Calculated properties

* interstitial H in amorphous Ga-Sn oxide (Ga:Sn = 1:1), charge -1, with H bonded to Sn at 1.68 Å, and 1.97 Å from the nearest O: r2SCAN (remark: a learned potential made the glass; this method's wavenumbers just missed their lab check) highest harmonic wavenumber of H 2006 cm-1, Bader charge of H -0.24 e
* hydrogen interstitial (H_i) in a-In-Ga-Mg-O with In:Ga:Mg = 1:1:1, H bound to In/Ga at 1.92/1.94 Å, q = -1, no O closer to H than the one at 2.48 Å: r2SCAN (remark: a learned potential made the glass; this method's wavenumbers just missed their lab check) highest harmonic wavenumber of H 1244 cm-1, Bader charge of H -0.48 e